Computed values

Within DFT-r2SCAN, Rb2CaCl2I2 (space group No. 139) (+1% (001) biaxial strain) is found to have a static relative permittivity of 7.3.
NbRu4Zn2Ge (space group No. 123) was studied in DFT-r2SCAN, where its average volume per atom equals 13.9 Å^3/atom.
Within DFT-r2SCAN, alpha-SnS (space group Pnma) (+1% biaxial strain in the (100) plane) is found to have a theoretical minimum direct band gap of 1.512 eV. When unstrained SnS (orthorhombic, Pnma) is measured, the smallest direct gap is 1.3 eV (approximate).
Within DFT-HSE06, HfPt3Zr4N2 (space group No. 69) is found to have an electronic DOS in a window of about ±0.2 eV centered on the Fermi energy of 0.669 states/eV per atom.